Relaxed structures from a DFT study of SiF2I2 adsorbed on Si/Ti-terminated Ti5Si3(0001)

They can include metastable forms and reference structures, such as a clean host or a free molecule. Learned potentials proposed many of the starting structures, and made any amorphous part.

A slab (F2I2Si37Ti54, net moment 1.4 μB), relaxed in rev-vdW-DF2 with the first 48 atoms held:
95
Lattice="12.894 0 0 -6.447 11.1665 0 0 0 25" pbc="T T F"
Si 6.447 0.807 6
Si 2.525 1.458 6
Si 10.369 1.458 6
Ti 0 1.858 6
Ti 4.838 2.793 6
Ti 8.056 2.793 6
Si 0 4.529 6
Si 3.922 5.18 6
Si 8.972 5.18 6
Ti 6.447 5.58 6
Ti -1.609 6.515 6
Ti 1.609 6.515 6
Si 6.447 8.251 6
Si -2.525 8.902 6
Si 2.525 8.902 6
Ti 0 9.303 6
Ti -4.838 10.237 6
Ti 4.838 10.237 6
Ti 4.298 0 7.276
Ti 8.596 0 7.276
Ti -2.149 3.722 7.276
Ti 2.149 3.722 7.276
Ti -4.298 7.444 7.276
Ti 4.298 7.444 7.276
Ti 1.609 0.929 8.552
Ti 11.285 0.929 8.552
Ti 6.447 1.864 8.552
Si 3.922 2.264 8.552
Si 8.972 2.264 8.552
Si 0 2.915 8.552
Ti 4.838 4.651 8.552
Ti 8.056 4.651 8.552
Ti 0 5.586 8.552
Si -2.525 5.987 8.552
Si 2.525 5.987 8.552
Si 6.447 6.637 8.552
Ti -1.609 8.373 8.552
Ti 1.609 8.373 8.552
Ti 6.447 9.308 8.552
Si -3.922 9.709 8.552
Si 3.922 9.709 8.552
Si 0 10.36 8.552
Ti 4.298 0 9.829
Ti 8.596 0 9.829
Ti -2.149 3.722 9.829
Ti 2.149 3.722 9.829
Ti -4.298 7.444 9.829
Ti 4.298 7.444 9.829
Ti 0.009 1.826 11.039
Ti 4.905 10.268 11.009
Si 6.432 0.773 11.081
Si 2.559 1.473 11.088
Ti 4.872 2.813 11.074
Ti 8.028 2.798 11.096
Si -0.007 4.47 11.143
Si 3.897 5.193 11.072
Si 8.985 5.191 11.074
Ti 6.443 5.542 11.069
Ti -1.593 6.524 11.074
Ti 1.578 6.526 11.074
Si 6.455 8.22 11.15
Si -2.562 8.918 11.099
Ti -0.004 9.267 11.085
Ti -4.86 10.252 11.065
Si 10.351 1.475 11.16
Si 2.573 8.93 11.178
Ti 8.53 0.059 12.496
Ti 2.205 3.735 12.51
Ti 10.661 3.754 12.54
Ti 4.324 7.39 12.504
Ti 8.597 7.417 12.541
Ti -2.15 11.164 12.536
Si -0.016 3.039 13.428
Si 3.897 9.734 13.354
Ti 1.618 0.952 13.473
Ti 6.442 1.827 13.483
Ti 4.817 4.646 13.465
Ti 8.083 4.645 13.474
Ti 0.009 5.664 13.459
Ti -1.616 8.377 13.476
Si -3.967 9.714 13.616
Ti 11.28 0.922 13.721
Si 3.955 2.267 13.673
Si 8.947 2.264 13.733
Si -2.488 6.02 13.706
Si 2.504 5.998 13.668
Si 6.457 6.564 13.661
Ti 1.685 8.4 13.666
Ti 6.406 9.211 13.681
Si -0.008 10.313 13.663
F 5.723 9.302 15.761
I 0.42 1.205 15.918
Si 4.44 10.474 15.867
I 2.365 8.836 16.361
F 4.58 10.799 17.453

A slab (F2I2Si37Ti54, net moment 1.1 μB), relaxed in rev-vdW-DF2 with the first 48 atoms held:
95
Lattice="12.894 0 0 -6.447 11.1665 0 0 0 25" pbc="T T F"
Si 6.447 0.807 6
Si 2.525 1.458 6
Si 10.369 1.458 6
Ti 0 1.858 6
Ti 4.838 2.793 6
Ti 8.056 2.793 6
Si 0 4.529 6
Si 3.922 5.18 6
Si 8.972 5.18 6
Ti 6.447 5.58 6
Ti -1.609 6.515 6
Ti 1.609 6.515 6
Si 6.447 8.251 6
Si -2.525 8.902 6
Si 2.525 8.902 6
Ti 0 9.303 6
Ti -4.838 10.237 6
Ti 4.838 10.237 6
Ti 4.298 0 7.276
Ti 8.596 0 7.276
Ti -2.149 3.722 7.276
Ti 2.149 3.722 7.276
Ti -4.298 7.444 7.276
Ti 4.298 7.444 7.276
Ti 1.609 0.929 8.552
Ti 11.285 0.929 8.552
Ti 6.447 1.864 8.552
Si 3.922 2.264 8.552
Si 8.972 2.264 8.552
Si 0 2.915 8.552
Ti 4.838 4.651 8.552
Ti 8.056 4.651 8.552
Ti 0 5.586 8.552
Si -2.525 5.987 8.552
Si 2.525 5.987 8.552
Si 6.447 6.637 8.552
Ti -1.609 8.373 8.552
Ti 1.609 8.373 8.552
Ti 6.447 9.308 8.552
Si -3.922 9.709 8.552
Si 3.922 9.709 8.552
Si 0 10.36 8.552
Ti 4.298 0 9.829
Ti 8.596 0 9.829
Ti -2.149 3.722 9.829
Ti 2.149 3.722 9.829
Ti -4.298 7.444 9.829
Ti 4.298 7.444 9.829
Ti 8.026 2.81 11.043
Ti 6.442 5.543 11.025
Ti -0.002 9.247 11.033
Si 2.558 1.472 11.11
Si 10.325 1.484 11.12
Ti -0.003 1.821 11.082
Ti 4.864 2.806 11.078
Si 0 4.492 11.085
Si 3.888 5.2 11.122
Ti -1.577 6.529 11.069
Ti 1.568 6.527 11.056
Si 6.447 8.194 11.126
Si -2.546 8.915 11.075
Si 2.54 8.906 11.063
Ti -4.869 10.245 11.086
Ti 4.861 10.248 11.099
Si 6.449 0.768 11.183
Si 8.997 5.193 11.152
Ti -2.124 3.739 12.535
Ti 2.132 3.718 12.537
Ti -4.25 7.466 12.524
Ti 4.257 7.477 12.524
Ti -2.164 11.126 12.535
Ti 2.174 11.1 12.514
Ti 1.603 8.37 13.445
Ti 1.603 0.92 13.479
Ti 11.274 0.931 13.487
Si 8.973 2.257 13.545
Ti 4.829 4.655 13.546
Ti -0.001 5.554 13.471
Si 6.457 6.648 13.502
Ti -1.615 8.377 13.459
Ti 6.446 9.294 13.492
Si 3.917 2.247 13.628
Ti 8.061 4.644 13.649
Si 2.481 6.003 13.624
Si -0.001 10.297 13.606
Ti 6.447 1.839 13.728
Si 0.001 2.868 13.692
Si -2.485 6.006 13.659
Si -3.961 9.724 13.712
Si 3.962 9.727 13.736
F 4.912 4.918 15.594
Si 6.029 3.575 15.73
I 7.078 0.841 16.26
I 8.149 4.909 16.513
F 5.376 3.205 17.162
